Y2Pt2In3 [C2/m] was studied in r2SCAN, where its density of states at the Fermi level with spin-orbit coupling equals 0.71 per eV per atom.
Hf4PdCu [Cmmm] was studied in r2SCAN, where its density of states at the Fermi level with spin-orbit coupling equals 0.62 per eV per atom.
CrYbSb<sub>3</sub> [No. 57] was studied in r2SCAN, where its density of states at the Fermi level with spin-orbit coupling equals 0.96 per eV per atom.
MnNp3N6 [Cmc21] was studied in r2SCAN, where its density of states at the Fermi level with spin-orbit coupling equals 0.38 per eV per atom.